First-principles data

According to r2SCAN, ZnMgK$_{2}$STe$_{2}$ [Cm] (on the lattice of K2ZnCdSTe2) has a lowest optical phonon at the zone centre (negative if imaginary) of 63.02 cm⁻¹, a mean electronic relative permittivity of 4.554 and a long-wavelength refractive index (mean over directions) of 2.134.